HISS run on Ti4NO (space group I41md), (100)-oriented surface, 10.4 Å film (remark: doubtful: it includes the strain energy of another functional's geometry) finished: surface energy per unit area = 2.42 J/m²
r2SCAN+SOC run on CdHg2SeTe2 (space group Cmc21), (100)-oriented surface, 6.7 Å film (remark: doubtful: it includes the strain energy of another functional's geometry) finished: surface energy per unit area = 0.14 J/m²
SCAN+rVV10 run on PbO2 (space group Pnnm), (100) surface, 12.5 Å film (remark: doubtful: it includes the strain energy of another functional's geometry) finished: surface energy per unit area = 1.08 J/m²
r²SCAN run on AgNO3 (space group P21212), (001)-oriented surface, 10.2 Å film finished: surface energy per unit area = 0.28 J/m²
MACE-MPA-0 (machine-learned potential) run on Mg4PdAl (space group I422), (100) surface, 10.1 Å film finished: surface energy per unit area = 0.87 J/m²
HISS run on KScSe2 (space group R-3m), (11-20)-oriented surface, 9.9 Å film (remark: doubtful: it includes the strain energy of another functional's geometry) finished: surface energy per unit area = 0.58 J/m²
HSE12s run on CsYSnCl6 (space group P312), (11-20) surface, 10.8 Å film (remark: doubtful: it includes the strain energy of another functional's geometry) finished: surface energy per unit area = 0.16 J/m²
PBEsol run on Rh2WO6 (space group P42/mnm), (001)-oriented surface, 13.5 Å film finished: surface energy per unit area = 1.59 J/m²
HSE06 run on Ta2Pt (space group I4/mcm), (101)-oriented surface, 12.0 Å film (remark: doubtful: it includes the strain energy of another functional's geometry) finished: surface energy per unit area = 2.81 J/m²
r2SCAN+rVV10 run on ordered AlAs0.2Sb0.8 (space group Imm2), (100)-oriented surface, 8.6 Å film (remark: doubtful: it includes the strain energy of another functional's geometry) finished: surface energy per unit area = 0.77 J/m²
SCAN+rVV10 run on ordered Ga0.2Al0.8As0.8Sb0.2 (space group I-4m2), (100)-oriented surface, 4.1 Å film (remark: doubtful: it includes the strain energy of another functional's geometry) finished: surface energy per unit area = 0.71 J/m²
HSE06 run on Ag2Cu7 (space group I4/mmm), (001)-oriented surface, 15.2 Å film (remark: doubtful: it includes the strain energy of another functional's geometry) finished: surface energy per unit area = 0.85 J/m²